Simulation summary

V_O near the orthorhombic Hf0.5Zr0.5O2(100)/amorphous Al2O3 interface, 4.6 Å into orthorhombic Hf0.5Zr0.5O2 from interface 2, site bonded to 1 Hf + 2 Zr; DFT-r2SCAN (remark: one site in one model; the same calculation in HSE06 missed its lab check); spacing of the (q/q−1) and (q+1/q) charge transition levels, U_eff = ε(q/q−1) − ε(q+1/q), at q = +1 0.56 eV; spacing of the (q/q−1) and (q+1/q) charge transition levels, U_eff = ε(q/q−1) − ε(q+1/q), at q = 0 1.00 eV; spacing of the (q/q−1) and (q+1/q) charge transition levels, U_eff = ε(q/q−1) − ε(q+1/q), at q = -1 -0.07 eV
interstitial C near the interface of SiO2 on 4H-SiC(1-100), 1.2 Å into the amorphous SiO2 from interface 2, bonded to 1 C + 3 Si at charge +2, bonded to 4 Si at charge -2; DFT-HSE06 (remark: one site in one model; includes a wider rearrangement of the stack; the defect moves or rebonds away from this site; not converged with the cell's size; this method missed its lab check); spacing of the (q/q−1) and (q+1/q) charge transition levels, U_eff = ε(q/q−1) − ε(q+1/q), at q = 0 0.50 eV; spacing of the (q/q−1) and (q+1/q) charge transition levels, U_eff = ε(q/q−1) − ε(q+1/q), at q = -1 1.40 eV
O vacancy near the amorphous SiO2/β-Ga2O3(-201) interface, site with 4 Ga nearest neighbours, 6.1 Å into β-Ga2O3 from interface 2; DFT-r2SCAN (remark: one site in one model; not converged with the cell's size; an unsure charge correction; the same calculation in HSE06 missed its lab check); spacing of the (q/q−1) and (q+1/q) charge transition levels, U_eff = ε(q/q−1) − ε(q+1/q), at q = +1 -0.85 eV
Zn replacing Si near the amorphous SiO2/amorphous InGaZnO4 interface (structural model 2), site in the amorphous SiO2 film, 1.6 Å off interface 2, CN = 4 (O); DFT-HSE06 (remark: one site in one model; includes a wider rearrangement of the stack; involves a charge at which the stack's own anions bond to each other; not converged with the cell's size; this method missed its lab check); spacing of the (q/q−1) and (q+1/q) charge transition levels, U_eff = ε(q/q−1) − ε(q+1/q), at q = +1 0.87 eV; spacing of the (q/q−1) and (q+1/q) charge transition levels, U_eff = ε(q/q−1) − ε(q+1/q), at q = 0 0.26 eV
interstitial hydrogen close to the interface of o-HfO2(100) with amorphous SiO2, 1.8 Å inside a-SiO2 from interface 1, coordinated by 1 O (q = +1) or 1 Si (q = -1); HISS (remark: one site in one model; the H stays a proton, with its electrons on the stack's own atoms; the same calculation in HSE06 missed its lab check); spacing of the (q/q−1) and (q+1/q) charge transition levels, U_eff = ε(q/q−1) − ε(q+1/q), at q = 0 -2.88 eV
Zn on Hf's site near the interface of amorphous HfO2 on amorphous InGaZn4O7, 5.9 Å into the amorphous HfO2 from interface 1, at a site bonded to 6 O; DFT-HSE06 (remark: one site in one model; includes a wider rearrangement of the stack; involves a charge at which the stack's own anions bond to each other; not converged with the cell's size; this method missed its lab check); spacing of the (q/q−1) and (q+1/q) charge transition levels, U_eff = ε(q/q−1) − ε(q+1/q), at q = -1 -0.90 eV
In_P near the Al2O3/In-terminated InP(001) interface, 7.8 Å into the InP from interface 2, the lower cation-terminated (001) face of InP against Al2O3, at a site bonded to 4 In; DFT-r2SCAN (remark: one site in one model; the same calculation in HSE06 missed its lab check); spacing of the (q/q−1) and (q+1/q) charge transition levels, U_eff = ε(q/q−1) − ε(q+1/q), at q = +1 0.19 eV; spacing of the (q/q−1) and (q+1/q) charge transition levels, U_eff = ε(q/q−1) − ε(q+1/q), at q = 0 0.34 eV; spacing of the (q/q−1) and (q+1/q) charge transition levels, U_eff = ε(q/q−1) − ε(q+1/q), at q = -1 0.43 eV
Ga-on-As substitution close to the Al2O3/In0.5Ga0.5As(001) interface, In0.5Ga0.5As cation-terminated, depth 2.6 Å into In0.5Ga0.5As from interface 1 (top cation-terminated In0.5Ga0.5As(001)/Al2O3 interface), bonded to 2 Ga and 2 In; DFT-HSE06 (remark: one site in one model; includes a wider rearrangement of the stack; not converged with the cell's size; its depth differs with its charge; this method missed its lab check); spacing of the (q/q−1) and (q+1/q) charge transition levels, U_eff = ε(q/q−1) − ε(q+1/q), at q = +1 -0.67 eV; spacing of the (q/q−1) and (q+1/q) charge transition levels, U_eff = ε(q/q−1) − ε(q+1/q), at q = 0 1.30 eV